Calculated properties

Ru(C6H6)(chd) adsorbed on Ru(10-15) precovered with 5.9 CO per nm² (1.69 nm² cell, chd: 1,3-cyclohexadiene) was studied in rev-vdW-DF2 (remark: an adsorbate's ring lies on the surface, and has nearly left its metal), where its Bader charge on the adsorbate (net) equals -0.16 e, its change in work function due to adsorption equals -1.23 eV and its top harmonic vibrational frequency of the adsorbed species equals 3091 cm-1.

Within rev-vdW-DF2, atomic I adsorbed on Ru/Si-terminated CsCl-type RuSi(110) precovered with 16.5 Ru per nm² (supercell area of 0.97 nm²) (remark: the program warned about an electronic state) is found to have a Bader charge on the adsorbate (net) of -0.11 e, a change in work function due to adsorption of -0.36 eV and a top harmonic vibrational frequency of the adsorbed species of 127 cm-1.

Within rev-vdW-DF2, CHOH(ads) on CH$_2$CHCH$_2$-precovered Ir(111) with a CH$_2$CHCH$_2$ areal density of 2.9 × 10^14 cm⁻² (supercell area of 1.03 nm²) is found to have a Bader charge on the adsorbate (net) of 0.03 e, a change in work function due to adsorption of 0.22 eV and a top harmonic vibrational frequency of the adsorbed species of 3074 cm-1.

Within rev-vdW-DF2, Al(N(CH3)2)3 adsorbed on Al-terminated θ-CuAl2(001) precovered with 2.2 hfac per nm² (1.83 nm² cell, hfac: hexafluoroacetylacetonate) (remark: the surface itself rearranges; the layer rearranges into a higher form than its reference, and a lower one may exist; the layer has a lower arrangement that the search missed; the search may have missed a lower arrangement of the layer) is found to have a Bader charge on the adsorbate (net) of 0.00 e, a change in work function due to adsorption of -0.43 eV and a top harmonic vibrational frequency of the adsorbed species of 3109 cm-1.